Simulation summary

## amorphous InGaZnO4 quenched at 3 K/ps, In atom (bonded to 6 O at 2.05 to 2.25 Å), defect-free, quenched sample 4
r2SCAN with semicore states results
remark: such values missed their lab check, which had only other elements; a learned potential made the glass
quadrupole coupling constant C_Q of ¹¹⁵In: 173 MHz

## amorphous 5:1:3 indium-gallium-zinc oxide, In atom (bonded to 6 O at 2.15 to 2.28 Å), defect-free, quenched sample 3
r2SCAN with semicore states results
remark: such values missed their lab check, which had only other elements; a learned potential made the glass; the sign means little, as η is near 1
quadrupole coupling constant C_Q of ¹¹⁵In: -67 MHz

## amorphous 4:2:3 indium-gallium-zinc oxide, In atom (bonded to 5 O; 2.58 Å from the defect) at interstitial H (charge +1; as a hydroxyl; nearest metals In at 2.6 Å, In at 2.6 Å, In at 2.7 Å, Ga at 2.8 Å and In at 3.0 Å)
DFT (r2SCAN) results
remark: such values missed their lab check, which had only other elements; a learned potential made the glass
quadrupole coupling constant C_Q of ¹¹⁵In: 233 MHz
asymmetry parameter of the nuclear quadrupole interaction: 0.88

## non-crystalline In2O3, In atom (bonded to 5 O at 2.02 to 2.29 Å), defect-free, quenched sample 3
DFT (r2SCAN) results
remark: such values missed their lab check, which had only other elements; a learned potential made the glass
quadrupole coupling constant C_Q of ¹¹⁵In: 307 MHz
asymmetry parameter of the nuclear quadrupole interaction: 0.80